First-principles data

tetragonal CaLa2InC [P4/mmm] | r2SCAN | N_3d(EF) of Ca in states/(eV·Ca atom): 0.37 | N_5d(EF) of La in states/(eV·La atom): 0.85 | N_4f(EF) of La in states/(eV·La atom): 0.11 | N_5s(EF) of In in states/(eV·In atom): 0.023 | N_5p(EF) of In in states/(eV·In atom): 1.69 | N_2p(EF) of C in states/(eV·C atom): 0.82
orthorhombic La2Zn3Sn6 [Cmcm] | r2SCAN | N_5d(EF) of La in states/(eV·La atom): 0.31 | N_4f(EF) of La in states/(eV·La atom): 0.11 | N_3d(EF) of Zn in states/(eV·Zn atom): 0.007 | N_5s(EF) of Sn in states/(eV·Sn atom): 0.027 | N_5p(EF) of Sn in states/(eV·Sn atom): 0.22
orthorhombic Fe6GeB2 [Immm] | r2SCAN | N_3d(EF) of Fe in states/(eV·Fe atom): 0.67 | N_4s(EF) of Ge in states/(eV·Ge atom): 0.035 | N_4p(EF) of Ge in states/(eV·Ge atom): 0.22 | N_2p(EF) of B in states/(eV·B atom): 0.18
tetragonal Ag2ZnAlSe4 [I-4] | r2SCAN+rVV10 | N_4d(EF) of Ag in states/(eV·Ag atom): 0.63 | N_3d(EF) of Zn in states/(eV·Zn atom): 0.055 | N_3p(EF) of Al in states/(eV·Al atom): 0.051 | N_4p(EF) of Se in states/(eV·Se atom): 1.13